Computed values

According to r2SCAN, Fe_Al at the Sb core of the 30° Shockley partial dislocation in aluminum antimonide [F-43m] (Burgers vector 1/6⟨112⟩, line along ⟨110⟩, glide plane (111), core structure: glide set, with its core atoms paired along the line, one defect per 17.5 Å of line) (remark: not checked against measurements) has a 0/-1 charge-state transition energy in the bulk crystal, away from the dislocation, referenced to the bulk valence band edge of 0.50 eV and a -1/-2 charge-state transition energy in the bulk crystal, away from the dislocation, referenced to the bulk valence band edge of 1.43 eV.
At the HSE06 ΔSCF on r²SCAN geometries level, an O atom (neighbours Zn at 1.95 Å (which has 5 O), Zn at 1.97 Å (4 O), Zn at 2.09 Å (4 O), In at 2.12 Å (5 O)) in a-InGaZnO (In:Ga:Zn = 1:4:1) (quenched sample no. 4, free of defects) (remark: not checked against measurements; a learned potential made the glass) shows an O 1s chemical shift in binding energy, referenced to the average of all O sites in the defect-free film of -0.45 eV.
At the RPBE level, the O/Rh(111) adsorption system (θ_O = 1/4 ML) (remark: the added element's arrangement is assumed) shows a work function of 5.51 eV.
At the RPBE on r²SCAN geometries level, vacancy-assisted La migration in molybdenum disilicide [I4/mmm] (Si-site substitutional–vacancy pair, vacancy also on the Si site) (remark: the same calculation in r2SCAN missed its lab check; may not be converged with the cell's size) shows an activation energy for diffusion with a frozen-in vacancy concentration of -0.44 eV.
According to PBEsol on HSE06 geometries, Se on P's site next to a vacancy of In in zinc-blende InP [F-43m] (charge -1, spin 1/2, about Cs symmetry, nucleus: P with 3 In at 2.55 Å, with the most spin) has a net spin within the atom's Voronoi cell of 0.571 electrons.
According to ωB97M-V/SMD//B3LYP-D4, the first transition state in the aqueous cleavage of the Si-Si bond of SiF3-Si(SiH3)2GeH3 (a cluster model of SiGe) by water (3 further explicit waters, in pure water, associative path; at this point: Si-O forms and H transfer) has a bond order (Wiberg) of the Si–Si linkage to the departing fragment of 0.88, a partial charge on the central Si from IAO population analysis of 1.70 e, a leaving Si atom charge (IAO) of -0.24 e and a Si-O Wiberg bond order (forming bond) of 0.25.
According to PBEsol on r²SCAN+rVV10 geometries, rocksalt MgO with 4 Ga_Mg and 2 V_Mg per 16 f.u. (most favorable arrangement found, cell and ions relaxed, space group C2/m, referred to pseudo-cubic axes a ≤ b ≤ c) (remark: not checked against measurements) has an average BEC of Mg along a of 2.03 e, a mean magnesium dynamical effective charge along the b axis of 2.03 e, an average c-axis Born charge of magnesium of 1.94 e, an average BEC of Ga along a of 2.83 e, a mean gallium dynamical effective charge along the b axis of 2.86 e and an average c-axis Born charge of gallium of 3.37 e.
At the B3LYP-D4/C-PCM level, the aqueous cleavage of the Ge-Ge bond of GeH2(GeH3)-GeH3 (a cluster model of germanium) by OH⁻ (1 further explicit water, etchant at 1 mol/L, direct path with no adduct) (remark: this method missed its lab check; with so few waters the barrier may be far off; ωB97M-V's barriers for Ge and SiGe are far above those from measured etch rates) shows an increase in Gibbs energy at 25 °C across the pair of points setting the barrier in ωB97M-V of 92.9 kJ/mol.
According to r²SCAN+rVV10 on rescaled r²SCAN geometries, the bound Cl–vacancy pair, with the vacancy on the B site, in niobium diboride [P6/mmm] (Cl adjacent to 1 B) (remark: not checked against measurements; the real crystal is probably full of vacancies, unlike this ideal one; the small cell strains the interstitial, raising its energy) has an interstitial Cl–vacancy binding energy without zero-point correction (positive = attractive) of 3.38 eV and a Cl–vacancy binding energy (relative to interstitial Cl, positive for attraction, with r2SCAN ZPE correction) of 3.41 eV.
At the optB86b-vdW level, a parallel bilayer of MgCl2 on PtSe2 in AbC BcA stacking (sites lettered from the bottom, anions in capitals, strained to a common lattice) (remark: not checked against measurements) shows an E_VBM − E_vac (top side) of -5.598 eV and a CB edge position vs. top vacuum level of -4.301 eV.
According to RPBE on r²SCAN geometries, Ti solute in diniobium nitride [P-31m] (element-rich limits at μ_i = μ_i(pure element) or where a vacancy formation energy reaches zero, other compounds neglected) (remark: not checked against measurements) has an equilibrium activation energy for diffusion by the interstitial mechanism, relative to its most stable site (Nb-rich limit) of 7.23 eV and an equilibrium activation energy for diffusion by the interstitial mechanism, relative to its most stable site (N-rich limit) of 8.45 eV.
According to RPBE on rescaled PBEsol geometries, Br atom adsorption on the (111) surface of copper [Fm-3m] (unreconstructed vicinal (557) surface with A-type steps (close-packed, square microfacet), terrace width 12.4 Å, one Br per 7.6 Å of step length, Br in the hcp hollow site at the terrace center, bound to 3 terrace Cu atoms) (remark: not checked against measurements) has a ΔE vs. lowest-energy terrace site of 0.03 eV.